| Crystal | Space group | System | Method | Result |
|---|---|---|---|---|
| FeGe2 | I4/mcm | Rh substituting for Ge, 1 in 16 | PBEsol | density of states within about 0.4 eV of the Fermi level 0.596 states/eV per atom; spin polarisation near the Fermi level -22.55 %; net spin moment of the cell 9.195 μB; largest spin moment on one atom 1.328 μB |
| TaMo4Si3 | C2/c | neutral Si vacancy (next to 8 Mo and 2 Ta), 32-atom cell | PBEsol | density of states within about 0.4 eV of the Fermi level 0.630 states/eV per atom |